1. PbZr (space group Pnma): PET-OMAD-S (machine-learned potential) volume 23.9 Å³/atom
2. WTa₄, (100)-oriented slab, about 7 Å thick ({210} on the underlying cubic axes): hybrid DFT (HSE06) work function 4.08 eV
3. Ti₃Ba₃PO₈ (space group P1), middle pair: DFT (r2SCAN) (remark: doubtful) interaction energy of the pair (negative for attraction) -3.485 eV
4. Al₃InP₃As (space group Pm): DFT (r2SCAN) volume 22.3 Å³/atom
5. Cu₃NiCo₂ (11-20) (space group P3m1), 4.9 Å film: DFT (PBEsol) (remark: doubtful) spin polarisation near the Fermi level -68.70 %
6. Al₁₆IrCu₁₅O₃₂ (space group R-3m): DFT (PBEsol) (remark: doubtful: the moment doesn't fit the electron count, so bands are partly filled on this k-mesh) largest spin moment on one atom 0.520 μB
7. NbTaAl₂O₈ (space group Cm), neutral oxygen vacancy (VO) (site 2 of 8), 36-atom cell, from the pure elements: DFT (r2SCAN) defect formation energy 6.42 eV
8. Pt₅TiP (space group P4/mmm): PBEsol+DMFT largest lasting moment of a d shell in the paramagnet 0.209 μB, largest instantaneous moment of a d shell 1.562 μB, mass enhancement of the quasiparticles 1.111
9. Sc4As2SeS (space group P2/m), Cl substituting for S, 1 in 4: DFT (PBEsol) substitution energy 1.16 eV
10. MgZr2In (space group I4/mmm), neutral H interstitial, 32-atom cell, from the pure elements: r2SCAN+SOC defect formation energy -0.66 eV
11. RhTa, (001)-oriented slab, about 11 Å thick ({0001} on the underlying hexagonal axes), with Cu for the outermost Rh: DFT (PBEsol) work function 4.65 eV
12. Pd₃RuSiGe₃ (space group Pm): DFT (r2SCAN) density of states within about 0.4 eV of the Fermi level 0.299 states/eV per atom, energy of mixing from RuPd3Ge4 and RuPd3Si4 in the Pm structure 9.601 meV/atom